Formula & Space group & Case & Method & Remark & Result \\
\hline
rhombohedral ordered Ga₀.₈Al₀.₂As₀.₈Sb₀.₂ & R3m, No. 160 & neutral missing As atom (site 2 of 4), supercell size: 30 atoms & HSE06 & - & calculated gap between filled and empty levels 0.000 eV \\
RbUO3 & Pm-3m & Cs substituting for Rb, 1 in 8 & HSE06 & - & calculated gap between filled and empty levels 3.400 eV; net spin moment of the cell 8 μB; largest spin moment on one atom 0.879 μB \\
orthorhombic W₆PCl₁₇ & Imm2, No. 44 & neutral missing Cl atom (site 2 of 8), supercell size: 24 atoms & HSE06+D3(BJ) & doubtful: a hybrid seldom loses a moment, so this one has probably kept a false state from its start & calculated gap between filled and empty levels 0.000 eV; net spin moment of the cell 0.000 μB; largest spin moment on one atom 0.620 μB \\
Na2Ga2GeSe6 & Fdd2 & Al substituting for Ge, 1 in 4 & DD-r²SCANH & - & calculated gap between filled and empty levels 0.000 eV; net spin moment of the cell 1 μB; largest spin moment on one atom 0.175 μB \\
TlSe-type In₀.₅Ga₀.₅Te & I4/mcm, No. 140 & Bi atom occupying a Ga lattice site, sublattice concentration 1/8 & r²SCAN & - & calculated gap between filled and empty levels 0.044 eV \\
rhombohedral Sc₂CoSnO₆ & R3, No. 146 & neutral missing O atom (site 2 of 2), supercell size: 40 atoms & PBEsol & - & calculated gap between filled and empty levels 0.062 eV \\
trigonal GaBAs₂ & P3m1, No. 156 & neutral missing As atom (next to 1 B and 3 Ga), supercell size: 36 atoms & r²SCAN & doubtful: the moment doesn't fit the electron count, so bands are partly filled on this k-mesh & calculated gap between filled and empty levels 0.000 eV \\
rock-salt SnTe & Fm-3m & Li substituting for Sn, 1 in 16 & r²SCAN+rVV10 & - & calculated gap between filled and empty levels 0.000 eV \\